mBEEF predicts that the (100) face of ScGeO in P4/nmm (7.4 Å film) has a density of states N(E) averaged over approximately E_F ± 0.2 eV of 0.300 states/eV per atom.

vdW-DF2 gives the (010) face of IrRuO₄ in Cmmm (12.6 Å film) (remark: doubtful: it includes the strain energy of another functional's geometry) a surface energy of 1.37 J/m².

r2SCAN predicts that Co₂Fe₃ in I4/mmm has a magnetic moment of 2.42 μB/atom.

rVV10 gives substitutional As on the Se site (As_Se) (site 3 of 4) in ordered Hf₀.₇₅Ti₀.₂₅Se₂ in P2/m (12.5% As) a density of states N(E) averaged over approximately E_F ± 0.4 eV of 0.295 states/eV per atom.

SevenNet-0 (machine-learned potential) predicts that Ba4MgZn3Ge4 in Imm2 has a modulus of rigidity (Hill average) of 12.48 GPa, an isotropic Young's modulus in the Voigt–Reuss–Hill (VRH) scheme of 33.40 GPa, an ω_max(Γ) of the simulation cell of 231.3 cm^-1, an excess enthalpy over a mechanical mixture of P63/mmc BaZnGe and P63/mmc BaMgGe of 3.704 meV/atom, a ν_VRH of 0.338 and a polycrystalline longitudinal sound velocity of 3.188 km s⁻¹.

r²SCAN+rVV10+SOC predicts that neutral antisite Nb on the Au sublattice (Nb_Au) in ZnAuNb₄C₂ in P-6m2 (32-atom cell) has a density of states N(E) averaged over approximately E_F ± 0.4 eV of 0.531 states/eV per atom.

r²SCAN+SOC predicts that a neutral As vacancy defect (Vac_As) in Ga₂InN₂As in Imm2 (30-atom cell, from the pure elements) (remark: doubtful: it includes the strain energy of another functional's geometry) has a defect formation enthalpy ΔH_f of -1.14 eV.

HSE06 predicts that substitutional In on the Mo site (In_Mo) (next to 1 S, 2 Se and 3 Te) in Mo₃S₂SeTe₃ in Cm (1 in 15) has a theoretical maximum bandgap in the neighbourhood of the Fermi energy of 0.703 eV, a theoretical E_gap (HOMO-LUMO) of 0.703 eV, a total spin moment per cell of 3 μ_B and a largest on-site spin moment of 0.459 μ_B.

r2SCAN gives the (10-11) face of La₂Sr in P-3m1 (9.3 Å film) a WF of 2.71 eV.

optB88-vdW gives the (100) surface of CaPt2Ga2 in I4/mmm (6.1 Å film) a WF of 4.01 eV.

PBEsol predicts that the (010) face of GaAuZr in Pnma (8.0 Å film) has a density of states N(E) averaged over approximately E_F ± 0.2 eV of 1.039 states/eV per atom.

PBEsol predicts that Al₈Rh₃Ir₃ in Pm has a density of states N(E) averaged over approximately E_F ± 0.4 eV of 0.407 states/eV per atom and an excess enthalpy over a mechanical mixture of R-3m Ir₃Al₄ and R-3m Rh₃Al₄ of 11.61 meV/atom.

PET-OMat-S (machine-learned potential) gives LaRhGa4SiGe in P4mm a modulus of rigidity (Hill average) of 34.75 GPa, an isotropic Young's modulus in the Voigt–Reuss–Hill (VRH) scheme of 91.26 GPa, an ω_max(Γ) of the simulation cell of 356.1 cm^-1, an excess enthalpy over a mechanical mixture of P4/mmm LaRhGa₄Si₂ and P4/mmm LaRhGa₄Ge₂ of 0.649 meV/atom, a ν_VRH of 0.313 and a polycrystalline longitudinal sound velocity of 4.358 km s⁻¹.

MACE-MPA-0 (machine-learned potential) gives GaCuHfSc in F-43m an average volume per atom of 17.7 Å³ per atom.

HSE06 gives the (100) face of Zn₂SnCdTe₄ in I-4 (16.3 Å film) a surface energy of 0.21 J/m².

r2SCAN gives I substituting for S (site 3 of 8) in Cd5Hg3S8 in P3m1 (1 in 24) a theoretical E_gap (HOMO-LUMO) of 0.000 eV.